Task: estimate the DFT (r2SCAN) result for TaTiNb2Re4 [#10] ((1+1) SL).
Answer: formation energy -0.28 eV/atom

Q: What does PET-MAD-S 1.6+D3(BJ) (machine-learned potential) give for a 2D form of ZrSSe (two monolayers stacked with a 180° twist, selenium above zirconium)?
A: The binding energy of the two layers is 0.334 J/m².